{"formula": "gas-phase dissociative electron attachment e⁻ + LaCp2(SiH3) → LaCp(SiH3) + Cp⁻", "xc": "PBE0-D3(BJ)//ωB97X-D3(BJ)", "remark": "not checked against measurements", "thermodynamic threshold energy at 0 K [eV]": 2.58}
{"formula": "a single Cu adatom on Ta(110) with Sb in a quarter of its top layer", "xc": "transition-state theory on PBEsol with r2SCAN+rVV10's prefactor", "remark": "not checked against measurements; the adatom is metastable, as it's lower once it enters or rearranges the surface; probably depends on the cell's size; the added element's arrangement is assumed; the prefactor is assumed, and may be tenfold off", "single-path rate of place exchange between adatom and surface atom at 25 °C [s⁻¹]": 1.3, "single-path rate of place exchange between adatom and surface atom at 100 °C [s⁻¹]": 360, "single-path rate of place exchange between adatom and surface atom at 250 °C [s⁻¹]": 230000, "single-path rate of place exchange between adatom and surface atom at 400 °C [s⁻¹]": 8.1e+06}
{"formula": "gaseous FeOBr2", "case": "name: dibromooxoiron", "xc": "binary-encounter-Bethe (BEB) theory on Hartree-Fock orbitals with an ωB97M-V threshold", "remark": "not checked against measurements; its ionization threshold is unsure", "σ_ion (total, electron impact, 12 eV) [Å²]": 0.121}
{"formula": "bimolecular gas-phase exchange WH2Br3 + SiH4 → WH3Br2 + SiH3Br", "xc": "transition-state theory with Eckart tunneling on PW6B95-D3(BJ)//ωB97X-D3(BJ)", "remark": "not checked against measurements; strong spin-orbit coupling is left out", "log₁₀ of the rate coefficient in cm³ molecule⁻¹ s⁻¹ at 100 °C in the high-pressure limit": -22.1, "log₁₀ of the rate coefficient in cm³ molecule⁻¹ s⁻¹ at 200 °C in the high-pressure limit": -20.4, "log₁₀ of the rate coefficient in cm³ molecule⁻¹ s⁻¹ at 300 °C in the high-pressure limit": -19.2, "log₁₀ of the rate coefficient in cm³ molecule⁻¹ s⁻¹ at 400 °C in the high-pressure limit": -18.4}